Crystal; Case; Theory; Remark; ΔE vs. Pca2_1 [meV per formula unit]
vacancy-compensated Nd-doped HfO2 in the antipolar Pbca structure, 18.8% Nd on cation sites, 4.69% V_O on O sites; fully relaxed Hf26Nd6O61 supercell, one special quasi-random structure; DFT (PBEsol); "not checked against measurements; the polar phase is strongly distorted; the antipolar phase is strongly distorted"; 1.6
HfO2 in the tetragonal P42/nmc structure with V replacing 12.5% of the cations and N replacing 6.25% of the anions; fully relaxed Hf28V4O60N4 supercell, one special quasi-random structure; r2SCAN meta-GGA; "the same calculation in r2SCAN+rVV10 missed its lab check; the tetragonal cell is distorted, and is tetragonal only on average"; 9.1
vacancy-compensated Gd-doped HfO2 in the antipolar Pbca structure, 12.5% Gd on cation sites, 3.12% V_O on O sites; fully relaxed Hf28Gd4O62 supercell, one special quasi-random structure; r2SCAN meta-GGA; not checked against measurements; -2.0
antipolar orthorhombic (Pbca) ZrO2 with Dy on 12.5% of the cation sites and compensating vacancies on 3.12% of the O sites; stress-free, one quasi-random Zr28Dy4O62 cell; HSE06 on r2SCAN+rVV10 geometries; "not checked against measurements; a more distorted form of the stress-free polar phase is lower"; -12.1